DFT results

Within r2SCAN + a Boltzmann size-effect model, GaPtSc (Pnma) (orientation-averaged, single crystal, diffuse surface scattering (p = 0)) (remark: not checked against measurements; its bulk resistivity comes from a calculation that missed its lab check) is found to have a square-wire resistivity at 295 K (5 nm wide) of 62.6 μΩ cm, a square-wire resistivity at 295 K (10 nm wide) of 45.9 μΩ cm, a square-wire resistivity at 295 K (20 nm wide) of 37.8 μΩ cm and a square-wire resistivity at 295 K (50 nm wide) of 33.1 μΩ cm. Within r2SCAN + a Boltzmann size-effect model, MoB (I41/amd) ((111) top surface, current along [1-10], single crystal with fully diffuse surfaces) (remark: not checked against measurements; its bulk resistivity comes from a calculation that missed its lab check) is found to have a square-wire resistivity at 295 K (5 nm wide) of 26.1 μΩ cm, a square-wire resistivity at 295 K (10 nm wide) of 19.1 μΩ cm and a square-wire resistivity at 295 K (20 nm wide) of 15.4 μΩ cm. MoCo2B4 (Immm) (averaged over orientations, single crystal with fully diffuse surfaces) was studied in r2SCAN + a Boltzmann size-effect model (remark: not checked against measurements; its bulk resistivity comes from a calculation that missed its lab check), where its square-wire resistivity at 295 K (5 nm wide) equals 44.0 μΩ cm, its square-wire resistivity at 295 K (10 nm wide) equals 27.8 μΩ cm, its square-wire resistivity at 295 K (20 nm wide) equals 19.5 μΩ cm and its square-wire resistivity at 295 K (50 nm wide) equals 14.6 μΩ cm.